r2SCAN+rVV10//rev-vdW-DF2 gives the reaction CH3C(C)O* → CH3CC* + O* on Ru/Si-terminated CsCl-type RuSi(110) (remark: the same calculation in rev-vdW-DF2 missed its lab check; the barrier may be far too high, as the path may not begin at the reactant's lowest pose) an activation barrier from the adsorbed reactant of 0.67 eV.